Calculated properties

compound & case & theory & ⟨d(N–Si)⟩ (defect N, 3 neighbors, 64-site cell, 1 k-point) [angstrom] \\
\hline
silicon (Si) & tin–nitrogen complex ($\mathrm{Sn_{Si}}$–$\mathrm{N_{i}}$), charge state -1, Cs symmetry & HSE06 at r2SCAN's lattice & 1.747 \\